First-principles data

At the AM05 level, Au₂PdSn (P6̄m2) shows a V/N of 20.2 Å3/atom.